First-principles data

Task: estimate the r2SCAN meta-GGA result for BiPd₂Sc₅ (space group #140).
Answer: free-carrier plasma frequency 1.76 eV, Fermi-surface rms average of vF 2.09 ×10⁵ m/s, product of resistivity and mean free path 35.7 ×10⁻¹⁶ Ω m², lowest Drude plasma frequency 1.60 eV, maximum plasma energy ħω_p 2.05 eV and ρ0λ along the best axis 26.4 ×10⁻¹⁶ Ω m²

Q: What does r2SCAN+rVV10 give for TiNb2Se6 (space group C2/m)?
A: The free-carrier plasma frequency is 3.35 eV, the Fermi-surface rms average of vF is 4.11 ×10⁵ m/s, the product of resistivity and mean free path is 19.0 ×10⁻¹⁶ Ω m², the lowest Drude plasma frequency is 1.47 eV, the maximum plasma energy ħω_p is 4.16 eV and the ρ0λ along the best axis is 12.5 ×10⁻¹⁶ Ω m².

Task: estimate the r2SCAN meta-GGA result for PdRhNb₁₄ (space group #65).
Answer: free-carrier plasma frequency 4.91 eV, Fermi-surface rms average of vF 4.25 ×10⁵ m/s, product of resistivity and mean free path 9.59 ×10⁻¹⁶ Ω m², lowest Drude plasma frequency 4.15 eV, maximum plasma energy ħω_p 5.60 eV and ρ0λ along the best axis 7.52 ×10⁻¹⁶ Ω m²

Q: What does r2SCAN meta-GGA give for MgNi12Ga3 (space group P4/mmm)?
A: The free-carrier plasma frequency is 3.59 eV, the Fermi-surface rms average of vF is 3.31 ×10⁵ m/s, the product of resistivity and mean free path is 14.4 ×10⁻¹⁶ Ω m², the lowest Drude plasma frequency is 2.87 eV, the maximum plasma energy ħω_p is 3.90 eV and the ρ0λ along the best axis is 12.1 ×10⁻¹⁶ Ω m².

Q: What does r2SCAN meta-GGA give for Fe2As3Se (space group Pm)?
A: The free-carrier plasma frequency is 2.11 eV, the Fermi-surface rms average of vF is 3.74 ×10⁵ m/s, the product of resistivity and mean free path is 43.8 ×10⁻¹⁶ Ω m², the lowest Drude plasma frequency is 1.14 eV, the maximum plasma energy ħω_p is 3.17 eV and the ρ0λ along the best axis is 19.7 ×10⁻¹⁶ Ω m².

Task: estimate the r2SCAN meta-GGA result for Ga₆RuLa₂ (space group #225).
Answer: free-carrier plasma frequency 3.55 eV, Fermi-surface rms average of vF 3.92 ×10⁵ m/s and product of resistivity and mean free path 17.2 ×10⁻¹⁶ Ω m²

Q: What does r2SCAN meta-GGA give for AuBe12 (space group I4/mmm)?
A: The free-carrier plasma frequency is 4.65 eV, the Fermi-surface rms average of vF is 5.67 ×10⁵ m/s, the product of resistivity and mean free path is 14.0 ×10⁻¹⁶ Ω m², the lowest Drude plasma frequency is 4.37 eV, the maximum plasma energy ħω_p is 5.16 eV and the ρ0λ along the best axis is 11.9 ×10⁻¹⁶ Ω m².

Q: What does r2SCAN meta-GGA give for Pt₄Pd₂Mg (space group #12)?
A: The free-carrier plasma frequency is 3.26 eV, the Fermi-surface rms average of vF is 2.30 ×10⁵ m/s, the product of resistivity and mean free path is 13.8 ×10⁻¹⁶ Ω m², the lowest Drude plasma frequency is 2.83 eV, the maximum plasma energy ħω_p is 3.47 eV and the ρ0λ along the best axis is 12.4 ×10⁻¹⁶ Ω m².

Q: What does r2SCAN meta-GGA give for Sm2BiO2 (space group I4/mmm)?
A: The free-carrier plasma frequency is 4.54 eV, the Fermi-surface rms average of vF is 11.5 ×10⁵ m/s, the product of resistivity and mean free path is 27.5 ×10⁻¹⁶ Ω m², the lowest Drude plasma frequency is 0.23 eV, the maximum plasma energy ħω_p is 5.56 eV and the ρ0λ along the best axis is 18.3 ×10⁻¹⁶ Ω m².

Task: estimate the r2SCAN meta-GGA result for GdNi3Al9 (space group R32).
Answer: free-carrier plasma frequency 3.23 eV, Fermi-surface rms average of vF 6.12 ×10⁵ m/s, product of resistivity and mean free path 29.7 ×10⁻¹⁶ Ω m², lowest Drude plasma frequency 2.98 eV, maximum plasma energy ħω_p 3.35 eV and ρ0λ along the best axis 27.8 ×10⁻¹⁶ Ω m²

Q: What does r2SCAN meta-GGA give for Ga₂ZnAgLa (space group #119)?
A: The free-carrier plasma frequency is 5.49 eV, the Fermi-surface rms average of vF is 8.21 ×10⁵ m/s, the product of resistivity and mean free path is 14.0 ×10⁻¹⁶ Ω m², the lowest Drude plasma frequency is 5.13 eV, the maximum plasma energy ħω_p is 6.16 eV and the ρ0λ along the best axis is 11.4 ×10⁻¹⁶ Ω m².

Q: What does r2SCAN meta-GGA give for Zn₂Pt₉Mn (space group #123)?
A: The free-carrier plasma frequency is 5.13 eV, the Fermi-surface rms average of vF is 4.35 ×10⁵ m/s, the product of resistivity and mean free path is 8.97 ×10⁻¹⁶ Ω m², the lowest Drude plasma frequency is 4.58 eV, the maximum plasma energy ħω_p is 5.39 eV and the ρ0λ along the best axis is 8.23 ×10⁻¹⁶ Ω m².